Within TM, CSe2 [P4_2/mnm, no. 136] (remark: doubtful) is found to have a hole effective mass m_h* harmonically averaged over directions of 1.804 m_e.